Relaxed structures from a DFT study of an ordered monolayer of the phosphonic acid C6H7O3P (R-PO(OH)2 → RPO3H* + H*, R = phenyl, H* on a surface anion) on bare Cu2O(111)

They can include metastable forms, forms that only their symmetry keeps from distorting, and reference structures, such as a clean host or a free molecule. Many lattices were held, and may come from another functional. Learned potentials proposed many of the starting structures, and made any amorphous part.

A slab (18 C, 32 Cu, 21 H, 25 O and 3 P atoms), relaxed in rev-vdW-DF2 with the first 24 atoms held:
99
Lattice="0 10.3618 0 -5.9824 0 0 0 0 36" pbc="T T F"
O -2.482 1.739 1
O -5.474 6.92 1
Cu -1.04 2.603 1.627
Cu -4.031 7.784 1.627
Cu -2.604 0.077 1.687
Cu -3.858 2.662 1.716
Cu -5.595 5.258 1.687
Cu -0.867 7.843 1.716
O -5.477 3.472 2.111
O -2.486 8.653 2.111
Cu -2.011 4.684 2.224
Cu -5.002 9.865 2.224
O -0.15 0.395 3.472
O -3.141 5.576 3.472
Cu -5.933 3.676 3.914
Cu -2.941 8.857 3.914
Cu -4.649 1.229 4.211
Cu -1.657 1.218 4.158
Cu -4.649 6.399 4.158
Cu -1.658 6.41 4.211
Cu -3.211 3.872 4.253
Cu -0.219 9.053 4.253
O -3.14 2.11 4.836
O -0.149 7.291 4.836
O -0.21 3.831 5.791
O -3.23 8.994 5.791
Cu -0.202 2.117 6.581
Cu -4.696 4.671 6.576
Cu -1.692 4.699 6.564
Cu -3.221 7.289 6.584
Cu -4.702 9.856 6.587
Cu -1.753 9.869 6.566
Cu -3.115 2.095 6.659
Cu -0.236 7.26 6.661
O -0.235 0.364 7.28
O -3.198 5.556 7.311
O -3.101 2.1 8.48
O -0.31 7.259 8.495
Cu -4.673 3.007 8.847
Cu -4.741 8.138 8.922
Cu -3.241 0.322 9.018
Cu -0.204 5.501 9.011
Cu -0.477 0.471 9.131
Cu -1.605 2.99 9.119
Cu -1.81 8.123 9.077
Cu -3.086 5.46 9.185
O -0.079 3.832 9.796
O -3.305 8.95 9.794
H -5.709 3.892 10.802
H -3.533 8.931 10.767
O -0.633 0.679 11.019
O -4.107 1.141 11.047
O -2.938 5.436 11.078
H -3.255 2.172 11.406
O -2.635 3.018 11.552
P -5.27 0.524 11.801
H -2.873 6.662 11.82
O -4.939 9.357 11.913
H -1.65 10.255 11.919
O -4.957 4.066 12.003
P -3.458 4.282 12.009
O -3.044 7.545 12.347
H -5.619 8.695 12.403
O -2.182 9.849 12.691
O -0.569 7.864 13.032
H -0.906 5.259 13.143
H -1.48 1.978 13.16
P -1.992 8.357 13.155
C -5.492 1.145 13.478
C -2.926 4.659 13.685
C -0.704 1.751 13.89
C -1.626 5.114 13.953
H -3.527 0.474 14.095
C -4.47 0.916 14.415
H -4.823 4.061 14.523
H -4.509 7.552 14.464
C -3.821 4.436 14.741
C -2.558 8.407 14.854
C -0.896 2.067 15.234
C -3.832 7.957 15.221
C -1.251 5.395 15.268
H -1.838 2.522 15.547
H -0.25 5.785 15.466
H -0.709 9.32 15.526
C -4.664 1.25 15.756
C -1.697 8.953 15.82
C -3.425 4.69 16.056
C -5.876 1.807 16.17
C -2.145 5.183 16.319
H -3.863 1.06 16.476
C -4.23 8.032 16.558
H -5.222 7.676 16.848
H -4.128 4.512 16.875
H -0.054 2.052 17.225
C -2.103 9.027 17.151
H -1.847 5.411 17.346
C -3.369 8.56 17.521
H -1.431 9.455 17.9
H -3.686 8.614 18.566
